r2SCAN predicts that substitutional Sn on the Ag site in chalcopyrite AgAlS2 (1 out of 8) (remark: doubtful: the moment doesn't fit the electron count, so bands are partly filled on this k-mesh) has a net spin moment of the cell of 0.704 μB and a largest spin moment on one atom of 0.190 μB.
PBEsol+DMFT predicts that substitutional Re on the Ta site in Heusler TaCo2Al (1 out of 8) has a largest lasting moment of a d shell in the paramagnet of 0.580 μB and a largest instantaneous moment of a d shell of 1.472 μB.
BEEF-vdW gives a neutral Sn antisite on the Ge site (site 3 of 3) in rhombohedral Ge3 S2 Se2 Sn1 [R3m] (32-atom cell, μi = μi(pure element)) (remark: doubtful: it includes the strain energy of another functional's geometry) a formation energy of -0.01 eV.
r²SCAN+rVV10 gives substitutional Zn on the Al site in rhombohedral Al1 Ba1 Pd2 [R-3m] (1 out of 8) a substitution energy of 0.58 eV.
r²SCAN+rVV10 predicts that a 2D sheet of orthorhombic Cl2 Cr1 O2 Tl1 [Pmm2] (1 ML) has a cleavage energy of 0.24 J/m2.
PBEsol+DMFT predicts that hexagonal Ge1 Ir3 Si2 Ti3 [P-6] has a largest lasting moment of a d shell in the paramagnet of 0.151 μB, a largest instantaneous moment of a d shell of 1.599 μB and a mass enhancement of the quasiparticles of 1.135.
r2SCAN predicts that a neutral Cu antisite on the Mg site in monoclinic Cu9 Mg2 Y1 [C2/m] (36-site supercell) has a density of states within about 0.4 eV of the Fermi level of 0.400 states/eV per atom.
HSE06+SOC predicts that triclinic F1 H4 Mn1 O5 P1 [P-1] has a theoretical widest gap near the Fermi level of 5.104 eV, a theoretical gap between filled and empty levels of 5.104 eV, a largest spin moment on one atom of 4.626 μB and a largest orbital moment on one atom, in size of 0.000 μB.
PBEsol+D3(BJ) gives a thin film exposing the (11-20) face of Hg1 S3 Zn2 (roughly 8 angstroms thick, using the ordered phase's crystallographic axes, outermost sulfur atoms replaced by tellurium) an electron affinity of 3.91 eV.
GW (G0W0 from r²SCAN) gives Au substituting for Mg (site 2 of 2) in MgS [Pmmn] (1 in 24) a theoretical widest gap near the Fermi level of 2.107 eV and a theoretical gap between filled and empty levels of 1.945 eV.
optB88-vdW gives tetragonal Bi3 La4 Sb1 Y4 [I4mm] (remark: doubtful: it includes the strain energy of another functional's geometry) a formation energy of -0.76 eV/atom.
BLYP+D3(BJ) gives P substituting for O (site 1 of 3) in Sr2ZnO3 [Pnma] (1 in 24) (remark: doubtful: it includes the strain energy of another functional's geometry) a substitution energy of 5.40 eV.
r²SCAN+D3(BJ) gives substitutional As on the O site in cinnabar-type HgO (1 out of 12) a lattice constant a of 3.628 Å, a lattice constant c of 8.836 Å, a mean distance from the doped site to its 2 nearest neighbours of 2.429 Å and a change in volume per atom of 5.719 %.
optB88-vdW predicts that substitutional Pb on the Bi site in cubic Ag1 Bi1 Fr2 I6 [Fm-3m] (1 out of 4) (remark: doubtful: it includes the strain energy of another functional's geometry) has a substitution energy of -0.09 eV.
PBEsol gives Mg2ZnO3 [P2/m] a shear modulus (Hill average) of 103.9 GPa, a Young's modulus (Hill average) of 258.7 GPa, a Poisson's ratio (Hill average) of 0.245, a longitudinal speed of sound in a polycrystal of 8.066 km/s, a transverse speed of sound in a polycrystal of 4.686 km/s and an elastic Debye temperature of 731.5 K.
PBEsol gives the neutral O vacancy in rhombohedral N1 O3 Y3 [R-3m] (28-site supercell) (remark: doubtful) a theoretical widest gap near the Fermi level of 0.890 eV.
HSE06 predicts that orthorhombic ordered SnS0.5Te0.5 [Pmc21] has a theoretical band gap of 0.60 eV.
HSE06 predicts that orthorhombic Fe1 Mn1 Ni1 Pt6 [Fmm2] has a theoretical band gap of 0.00 eV.
HSE06 gives a thin film exposing the (100) face of Ge1 Ni3 (roughly 9 angstroms thick) a theoretical band gap of 0.00 eV.
optB86b-vdW gives tetragonal Ga4 Rh1(0 0 1) [P-421c] (film thickness 13.0 Å) (remark: doubtful: it includes the strain energy of another functional's geometry) a surface energy of 1.18 J/m2.
HSE06 predicts that monoclinic Pb4 S2 Se3 Sn1(0 1 0) [Cm] (film thickness 4.2 Å) has a theoretical band gap of 2.01 eV.
r2SCAN gives orthorhombic B4 In1 Sb5 [Imm2] a volume of 20.8 Å³/atom.
r²SCAN+SOC gives rhombohedral Cu5 Rh3 [R-3m] a density of states within about 0.4 eV of the Fermi level of 0.868 states/eV per atom.
r2SCAN predicts that substitutional Zn on the Ga site (next to 1 Fe and 10 Ga) in orthorhombic Fe1 Ga12 Mn1 [Amm2] (1 out of 24) (remark: doubtful: the cells may differ in a second way, such as a distortion that only some of them made, so their differences needn't come from the stated change) has a substitution energy of -0.40 eV.
PBEsol gives hexagonal B4 Cr1 Ta1(11-20) [P6/mmm] (film thickness 7.6 Å) a mean distance to the nearest neighbour of 1.928 Å, a distance between the film's outermost nuclei of 6.095 Å and a shortest distance between two atoms of 1.728 Å.
PBEsol gives trigonal Al2 C2 Cr1 Nb3(11-20) [P3m1] (film thickness 7.6 Å) a mean distance to the nearest neighbour of 2.204 Å, a distance between the film's outermost nuclei of 6.159 Å and a shortest distance between two atoms of 1.885 Å.
EAM (force field) gives the (010) surface of AuAg3 [Cmcm] (9.9 Å film) a surface energy of 1.08 J/m2.
HISS gives monoclinic Co7 Ir1 Ni2(1 0 0) [C2/m] (film thickness 12.5 Å) a theoretical band gap of 0.00 eV.
HSE06 gives a neutral Ni-on-Au antisite (next to 8 Au and 4 Ni) in MoNiAu2 [P4mm] (32-atom cell) a density of states within about 0.4 eV of the Fermi level of 0.544 states/eV per atom.
OFR2 gives orthorhombic Pt2 Se2 Y7 [Imm2] a density of states within about 0.4 eV of the Fermi level of 0.810 states/eV per atom.
r²SCAN+D3(BJ)-ATM gives the neutral Ba vacancy in cubic Ba6 S8 Zr1 [Fm-3m] (30-site supercell) a net spin moment of the cell of 2 μB and a largest spin moment on one atom of 0.308 μB.
SevenNet-l3i5 (machine-learned potential) gives tetragonal Ag1 Cu2 P1 Se4 [I-42m] (remark: without LO-TO splitting) a highest zone-center phonon of 324 cm-1.